Task: estimate the MACE-MPA-0 (machine-learned potential) result for orthorhombic CrPd<sub>5</sub>Ru<sub>3</sub> in No. 44.
Answer: bulk modulus 179 GPa

Task: estimate the r²SCAN result for the tetragonal Cu<sub>4</sub>MnSe<sub>4</sub>(001) surface in No. 121 (11.1 Å film).
Answer: electronic density of states near the Fermi level (within about 0.2 eV) 0.456 states/eV per atom, spin polarization around the Fermi energy 65.19 % and maximum spin magnetic moment on a single atom 3.836 μ_B